Calculated properties

Compound, System, Theory, Remark, min. W-W bond distance [Å], Longest W–W bond length [Å], Distance from surface W to the bonded O atom of the adsorbate [Å]
pristine W(110), "surface W atom (bonded to 10 W, and to O of the adsorbate; 0.1 Å above the adsorbate-free surface's top heavy atom; one of 3 alike) beside reacted NO (split into N (on W) and O (on W)), 0.88 nm⁻² coverage", r2SCAN+rVV10, other products may be lower, 2.68, 3.17, 2.05